crystal  theory  computed lowest direct bandgap [eV]  crystallographic density Dx [g/cm³]  energy relative to competing phases [meV per atom]  experiment
InAs  r²SCANh  0.53  5.58  -340  band gap 0.36 eV (sphalerite, at Γ), density 5.67 g/cm³ (zincblende, 300 K)